First-principles data

## La3LuO6 [P3m1], +3.6% uniaxial strain along [0001]
GGA-PBEsol results
remark: without LO-TO splitting
ω_max(Γ): 528 1/cm